DFT results

NiAs-type PtBi, dilute Si dopant; r2SCAN (remark: it replaces Bi; with a chemical potential of -0.56 eV for the replaced atom); heat of solution from its element -0.70 eV
Mn₂Te₂S (#166); r²SCAN+rVV10; exfoliation energy 20.9 meV/Å²; exfoliation energy 50 meV/atom; exfoliation energy from a better stacking 22.6 meV/Å²; layer states at Fermi level 0.29 per eV per atom; layer work function 5.07 eV